Computed values

* CaNi2TeO6 (space group R3), at 300 K: r2SCAN+U intragranular κ<sub>lat</sub> along the a axis (grain size 100 nm) 4.7 W/(m·K), intragrain lattice thermal conductivity along b for a grain size of 100 nm 4.7 W/(m·K), lattice thermal conductivity κ<sub>L</sub> of an individual 100 nm crystallite along the c axis 4.1 W/(m·K)